DFT results

Calculations on VMoN2 (P63/mmc) with r2SCAN meta-GGA yield a bulk modulus of 365 GPa.
Calculations on RbAg3Te2 (P-1) with r²SCAN+rVV10 yield a bulk modulus of 31 GPa.